Computed values

| compound | symmetry | system | method | remark | result |
|---|---|---|---|---|---|
| ZnLa | Pm3̄m, No. 221 | on the lattice of YZn | MS2 | - | density of states within about 0.2 eV of the Fermi level 0.878 states/eV per atom; mean Fermi velocity 5.246 10⁵ m/s |
| AlTaSe4 | P2/m | - | PBE+D3(BJ) | - | density of states within about 0.2 eV of the Fermi level 0.229 states/eV per atom |
| W3GeSi5 | Cm | - | r²SCAN | - | density of states within about 0.2 eV of the Fermi level 0.077 states/eV per atom |
| MoTiN₂ | P6₃/mmc, No. 194 | at 8 GPa | r²SCAN | - | density of states within about 0.2 eV of the Fermi level 0.587 states/eV per atom |
| yttrium(III) phosphide (YP) | Fm3̄m, No. 225 | - | GGA-PBEsol | - | density of states within about 0.2 eV of the Fermi level 0.114 states/eV per atom; shear modulus (Hill average) 61.97 GPa; Young's modulus (Hill average) 151.7 GPa; elastic constant C11 220.8 GPa; elastic constant C12 27.08 GPa; elastic constant C44 45.59 GPa |
| Cs2AuBiI6 | P4/mmm | - | SCAN | doubtful | density of states within about 0.2 eV of the Fermi level 0.131 states/eV per atom |
| NbTe2 | - | sheet | GGA-PBE | - | density of states within about 0.2 eV of the Fermi level 0.638 states/eV per atom |
| Na3In | I4/mmm | at 6 GPa | GGA-PBEsol | - | density of states within about 0.2 eV of the Fermi level 0.471 states/eV per atom; mean Fermi velocity 6.390 10⁵ m/s |
| Ti₃VSi₄ | Pmmm, No. 47 | - | GGA-PBE | - | density of states within about 0.2 eV of the Fermi level 0.627 states/eV per atom |
| NbTi₄N₅ | C2/m, No. 12 | +2% biaxial strain in the (010) plane, other dimensions held | LAK | - | density of states within about 0.2 eV of the Fermi level 0.437 states/eV per atom |
| In2AlNAs2 | P3m1 | at 4.5 GPa | optB88-vdW | - | density of states within about 0.2 eV of the Fermi level 0.147 states/eV per atom |
| La2TiScO6 | P4/mmm | - | r²SCAN | - | density of states within about 0.2 eV of the Fermi level 0.432 states/eV per atom |